Calculated properties

The (N(O) + N(O)) complex in monoclinic hafnium(IV) oxide (O sites with 3 Hf ligands, mean bond length 2.08 Å, and 3 Hf ligands, mean bond length 2.08 Å, net spin moment 1 μB when the charge is +1 and 0 μB when it is 0) was studied in HISS + one-dimensional multiphonon theory with HSE06 coupling (remark: it has rearranged away from the named sites; one charge is never the lowest (negative U); other routes probably dominate; such values missed their lab check badly, and real capture can be far faster), where its σn (direct multiphonon, 300 K, q = +1) equals 1.1e-22 cm².

Within HSE06 + one-dimensional multiphonon theory, Ag(Hf) in hafnium zirconate (space group Pc, no. 7) (total spin moment of 0 μB in the -1 charge state and 1 μB in the -2 charge state) (remark: the host also self-traps holes; other routes probably dominate; depends on where the coupling is taken; such values missed their lab check badly, and real capture can be far faster) is found to have a hole capture cross section by direct multiphonon emission at 300 K for the defect in charge state -2 of 4e-17 cm², a hole capture cross section by direct multiphonon emission at 150 K for the defect in charge state -2 of 4.2e-17 cm², a hole capture cross section by direct multiphonon emission at 450 K for the defect in charge state -2 of 5.4e-17 cm², a direct multiphonon hole capture coefficient at 300 K for the defect in charge state -2 of 3e-10 cm³/s and an apparent activation energy Eσ for hole capture at charge -2, from the cross-section near 300 K of 0.01 eV.

As(Al) in α-aluminum(III) oxide (space group R-3c, no. 167) (total spin moment of 1 μB in the +1 charge state and 0 μB in the 0 charge state) was studied in HISS + one-dimensional multiphonon theory with HSE06 coupling (remark: one charge is never the lowest (negative U); other routes probably dominate; such values missed their lab check badly, and real capture can be far faster), where its σn (direct multiphonon, 300 K, q = +1) equals 3.4e-24 cm².

Os(Cd) in zinc-blende cadmium(II) telluride (total spin moment of 2 μB in the 0 charge state and 3 μB in the -1 charge state) was studied in r²SCAN + one-dimensional multiphonon theory with HSE06 coupling (remark: the spin is unsure; such values missed their lab check badly, and real capture can be far faster), where its σn (direct multiphonon, 300 K, q = 0) equals 7.2e-17 cm².

Within HSE06 + one-dimensional multiphonon theory, the (N(i) + Bi(Si)) complex in diamond cubic elemental silicon (total spin moment of 1 μB in the +1 charge state and 0 μB in the 0 charge state) (remark: from an extrapolated curve; such values missed their lab check badly, and real capture can be far faster) is found to have a hole capture cross section by direct multiphonon emission at 300 K for the defect in charge state 0 of 1.7e-14 cm², a hole capture cross section by direct multiphonon emission at 150 K for the defect in charge state 0 of 2.9e-14 cm², a hole capture cross section by direct multiphonon emission at 450 K for the defect in charge state 0 of 1.1e-14 cm², a direct multiphonon hole capture coefficient at 300 K for the defect in charge state 0 of 2.6e-07 cm³/s and an apparent activation energy Eσ for hole capture at charge 0, from the cross-section near 300 K of -0.02 eV.

Within HISS + one-dimensional multiphonon theory with HSE06 coupling, the (Si(N) + Al(Si)) complex in beta-trisilicon tetranitride (space group P63/m, no. 176) (N site with 3 Si ligands, mean bond length 1.73 Å, net spin moment 0 μB when the charge is +2 and 1 μB when it is +1) (remark: it has rearranged away from the named sites; one charge is never the lowest (negative U); such values missed their lab check badly, and real capture can be far faster) is found to have a hole capture cross section by direct multiphonon emission at 300 K for the defect in charge state +1 of 2.1e-19 cm².

Within HSE06 + one-dimensional multiphonon theory, Fe(Zn) in B4 zinc monoxide (total spin moment of 5 μB in the +1 charge state and 4 μB in the 0 charge state) (remark: other routes probably dominate; such values missed their lab check badly, and real capture can be far faster) is found to have a σn (direct multiphonon, 300 K, q = +1) of 5.9e-20 cm², a σn (direct multiphonon, 150 K, q = +1) of 5.5e-21 cm², a σn (direct multiphonon, 450 K, q = +1) of 2.5e-19 cm², a nonradiative electron capture coefficient at 300 K, direct multiphonon emission, for a center initially in charge state +1 of 1.4e-12 cm³/s, an Eσ for electron capture near 300 K, initial charge state q = +1 of 0.10 eV and a hole capture cross section by direct multiphonon emission at 300 K for the defect in charge state 0 of 2.5e-23 cm².

Ca(Sn) in rutile tin(IV) oxide (space group P42/mnm, no. 136) (total spin moment of 3 μB in the +1 charge state and 2 μB in the 0 charge state) was studied in HISS + one-dimensional multiphonon theory with HSE06 coupling (remark: the spin is unsure; near or past the s-wave limit, so it only shows fast capture; such values missed their lab check badly, and real capture can be far faster), where its hole capture cross section by direct multiphonon emission at 300 K for the defect in charge state 0 equals 2.2e-14 cm².

Ag(Ga) in CuAu-type InGaAs2 (total spin moment of 0 μB in the 0 charge state and 1 μB in the -1 charge state) was studied in r²SCAN + one-dimensional multiphonon theory with HSE06 coupling (remark: the spin is unsure; other routes probably dominate; such values missed their lab check badly, and real capture can be far faster), where its σn (direct multiphonon, 300 K, q = 0) equals 2.5e-21 cm².

Within HISS + one-dimensional multiphonon theory with HSE06 coupling, the (O(i) + O(i)) complex in indium gallium zinc oxide (space group P2/m, no. 10) (no cation disorder, net spin moment per supercell 1 μB in charge state -1 and 0 μB in charge state -2) (remark: one charge is never the lowest (negative U); the pair isn't bound at some charges; other routes probably dominate; such values missed their lab check badly, and real capture can be far faster) is found to have a σn (direct multiphonon, 300 K, q = -1) of 1.1e-18 cm².

Within HSE06 + one-dimensional multiphonon theory, La(Ca) in calcium difluoride (space group Fm-3m, no. 225) (total spin moment of 0 μB in the -1 charge state and 1 μB in the -2 charge state) (remark: a lower electronic state was found; such values missed their lab check badly, and real capture can be far faster) is found to have a σn (direct multiphonon, 300 K, q = -1) of 1.3e-24 cm², a σn (direct multiphonon, 450 K, q = -1) of 3.3e-23 cm² and a nonradiative electron capture coefficient at 300 K, direct multiphonon emission, for a center initially in charge state -1 of 2.1e-17 cm³/s.

Within HISS + one-dimensional multiphonon theory with HSE06 coupling, Cu(Zr) in m-zirconium(IV) oxide (total spin moment of 0 μB in the -1 charge state and 1 μB in the -2 charge state) (remark: the spin is unsure; the host also self-traps holes; other routes probably dominate; such values missed their lab check badly, and real capture can be far faster) is found to have a hole capture cross section by direct multiphonon emission at 300 K for the defect in charge state -2 of 1e-15 cm².

Se on As's site next to a vacancy of As in zinc-blende GaAs (space group F-43m) (net spin 0 μB at charge 0 and 1 μB at charge -1) was studied in r²SCAN + one-dimensional multiphonon theory with HSE06 coupling (remark: one charge is never the lowest (negative U); the same atoms are lower as another defect; it has rearranged away from the named sites; one vibration describes it poorly; depends on where the coupling is taken; such values missed their lab check badly, and real capture can be far faster), where its σn (direct multiphonon, 300 K, q = 0) equals 6.1e-22 cm².

Al(Ti) in anatase titanium(IV) oxide (space group I41/amd, no. 141) (total spin moment of 1 μB in the 0 charge state and 0 μB in the -1 charge state) was studied in HSE06 + one-dimensional multiphonon theory (remark: the same atoms are lower as another defect; other routes probably dominate; such values missed their lab check badly, and real capture can be far faster), where its σn (direct multiphonon, 300 K, q = 0) equals 5.2e-21 cm², its σn (direct multiphonon, 150 K, q = 0) equals 1.8e-21 cm², its σn (direct multiphonon, 450 K, q = 0) equals 1.6e-20 cm², its nonradiative electron capture coefficient at 300 K, direct multiphonon emission, for a center initially in charge state 0 equals 6.5e-14 cm³/s and its Eσ for electron capture near 300 K, initial charge state q = 0 equals 0.06 eV.

Within HSE06 + one-dimensional multiphonon theory, Sb(Zn) in cubic zinc telluride (total spin moment of 0 μB in the +1 charge state and 1 μB in the 0 charge state) (remark: one vibration describes it poorly; from an extrapolated curve; such values missed their lab check badly, and real capture can be far faster) is found to have a σn (direct multiphonon, 300 K, q = +1) of 3e-13 cm², a σn (direct multiphonon, 150 K, q = +1) of 6.6e-13 cm², a σn (direct multiphonon, 450 K, q = +1) of 1.8e-13 cm², a nonradiative electron capture coefficient at 300 K, direct multiphonon emission, for a center initially in charge state +1 of 1e-05 cm³/s and an Eσ for electron capture near 300 K, initial charge state q = +1 of -0.03 eV.

Si(C) in 3C-carborundum (space group F-43m, no. 216) (total spin moment of 1 μB in the +1 charge state and 0 μB in the 0 charge state) was studied in HISS + one-dimensional multiphonon theory with HSE06 coupling (remark: other routes probably dominate; such values missed their lab check badly, and real capture can be far faster), where its σn (direct multiphonon, 300 K, q = +1) equals 4.2e-24 cm².

Pd(In) in zinc-blende indium monophosphide (total spin moment of 2 μB in the +1 charge state and 3 μB in the 0 charge state) was studied in HISS + one-dimensional multiphonon theory with HSE06 coupling (remark: the same atoms are lower as another defect; the spin is unsure; from an extrapolated curve; such values missed their lab check badly, and real capture can be far faster), where its hole capture cross section by direct multiphonon emission at 300 K for the defect in charge state 0 equals 2.9e-14 cm².

Within HSE06 + one-dimensional multiphonon theory, V(Y) in cubic yttrium sesquioxide (Y site with 6 O ligands, mean bond length 2.28 Å, net spin moment 3 μB when the charge is +2 and 2 μB when it is +1) (remark: the spin is unsure; the carrier changes its orbital on the way; the host also self-traps holes; from an extrapolated curve; such values missed their lab check badly, and real capture can be far faster) is found to have a hole capture cross section by direct multiphonon emission at 300 K for the defect in charge state +1 of 2.5e-19 cm², a hole capture cross section by direct multiphonon emission at 150 K for the defect in charge state +1 of 1.3e-20 cm², a hole capture cross section by direct multiphonon emission at 450 K for the defect in charge state +1 of 1e-18 cm², a direct multiphonon hole capture coefficient at 300 K for the defect in charge state +1 of 1.7e-12 cm³/s and an apparent activation energy Eσ for hole capture at charge +1, from the cross-section near 300 K of 0.10 eV.

Within DD-r²SCAN + one-dimensional multiphonon theory with HSE06 coupling, Pd(Ti) in tetragonal strontium titanium trioxide (space group I4/mcm, no. 140) (total spin moment of 1 μB in the -1 charge state and 2 μB in the -2 charge state) (remark: depends on the cell's size; may include a distortion of the host itself; from an extrapolated curve; such values missed their lab check badly, and real capture can be far faster) is found to have a σn (direct multiphonon, 300 K, q = -1) of 3.3e-16 cm².

Sb(Ga) in monoclinic gallium sesquioxide (Ga site with 6 O ligands, mean bond length 2.00 Å, net spin moment 1 μB when the charge is +1 and 0 μB when it is 0) was studied in DD-r²SCAN + one-dimensional multiphonon theory with HSE06 coupling (remark: one charge is never the lowest (negative U); from an extrapolated curve; near or past the s-wave limit, so it only shows fast capture; such values missed their lab check badly, and real capture can be far faster), where its σn (direct multiphonon, 300 K, q = +1) equals 2.1e-12 cm².

Pd(Al) in 2H-aluminium nitride (total spin moment of 1 μB in the -2 charge state and 0 μB in the -3 charge state) was studied in HISS + one-dimensional multiphonon theory with HSE06 coupling (remark: the carrier changes its orbital on the way; such values missed their lab check badly, and real capture can be far faster), where its σn (direct multiphonon, 300 K, q = -2) equals 2.6e-21 cm².

K(Ga) in wurtzite gallium mononitride (space group P63mc, no. 186) (total spin moment of 0 μB in the +2 charge state and 1 μB in the +1 charge state) was studied in r²SCAN + one-dimensional multiphonon theory with HSE06 coupling (remark: the spin is unsure; may be a broken-symmetry spin state; the carrier changes its orbital on the way; one charge would lose its carrier to a band; from an extrapolated curve; such values missed their lab check badly, and real capture can be far faster), where its hole capture cross section by direct multiphonon emission at 300 K for the defect in charge state +1 equals 5.9e-19 cm².

Tc on Si's site in α-quartz SiO2 (space group P3221) (net spin 2 μB at charge +1 and 1 μB at charge 0) was studied in r²SCAN + one-dimensional multiphonon theory with HSE06 coupling (remark: the spin is unsure; other routes probably dominate; such values missed their lab check badly, and real capture can be far faster), where its hole capture cross section by direct multiphonon emission at 300 K for the defect in charge state 0 equals 1.5e-21 cm².

Within HSE06 + one-dimensional multiphonon theory, H(i) in cubic gallium monophosphide (total magnetic moment 0 μB for q = +1 and 1 μB for q = 0, metastable configuration at q = +1) (remark: one charge is never the lowest (negative U); other routes probably dominate; such values missed their lab check badly, and real capture can be far faster) is found to have a hole capture cross section by direct multiphonon emission at 300 K for the defect in charge state 0 of 1.7e-22 cm², a hole capture cross section by direct multiphonon emission at 450 K for the defect in charge state 0 of 7.3e-21 cm², a direct multiphonon hole capture coefficient at 300 K for the defect in charge state 0 of 2.5e-15 cm³/s and an apparent activation energy Eσ for hole capture at charge 0, from the cross-section near 300 K of 0.24 eV.